First-principles data

LC-ωPBE run on monoclinic Ca2CuF8 (C2/m) finished: net magnetic moment μ = 0.1 Bohr magnetons per atom
r2SCAN+rVV10 run on ZnMnO2F2 (Cmmm) finished: net magnetic moment μ = 0.5 Bohr magnetons per atom
DFT (PBEsol) run on tetragonal MgFe2B2 (I4/mmm) finished: net magnetic moment μ = 0.0 Bohr magnetons per atom
mBEEF run on TiCoNi2 (P4/mmm) finished: net magnetic moment μ = 0.2 Bohr magnetons per atom
r2SCAN meta-GGA run on BaCaMn4As4 (Pm), -1% biaxial strain in the (001) plane (remark: doubtful: the result may have an error that comes from the set-up or the analysis) finished: net magnetic moment μ = 0.0 Bohr magnetons per atom
DFT (PBEsol) run on IrCo6 (R-3m) finished: net magnetic moment μ = 1.4 Bohr magnetons per atom
HSE06+D3 run on monoclinic C4H12Br4CuN2 (C2/c), at a pressure of 9 GPa finished: net magnetic moment μ = 0.0 Bohr magnetons per atom
DFT (PBE) run on rhombohedral Y2Fe17C3 (R-3m) finished: net magnetic moment μ = 1.6 Bohr magnetons per atom
DFT (PBEsol) run on Sc2MnTeO8 (Cmmm), spins ferromagnetic finished: net magnetic moment μ = 0.2 Bohr magnetons per atom
optB88-vdW+SOC run on tetragonal CoPt6In (P4/mmm), biaxially strained by +1% in the (001) plane (remark: not the ground state) finished: net magnetic moment μ = 0.3 Bohr magnetons per atom
r2SCAN meta-GGA run on rhombohedral RuCo3Ag (R3m) finished: net magnetic moment μ = 1.3 Bohr magnetons per atom
DFT-LDA run on tetragonal FeIr4Al3 (P4/mmm) finished: net magnetic moment μ = 0.5 Bohr magnetons per atom
DFT (PBEsol) run on monoclinic CrSbS2 (C2/m) (remark: doubtful: it relaxed to a cell whose proportions differ from the given one's by over 8%) finished: net magnetic moment μ = 0.0 Bohr magnetons per atom
r2SCAN meta-GGA run on CeCuCd (P-62m) (remark: doubtful) finished: net magnetic moment μ = 0.3 Bohr magnetons per atom
DFT (PBEsol) run on W2CoPtNi2 (P4mm) finished: net magnetic moment μ = 0.2 Bohr magnetons per atom
r2SCAN meta-GGA run on tetragonal NbTa2Fe3 (P4/mmm) finished: net magnetic moment μ = 0.5 Bohr magnetons per atom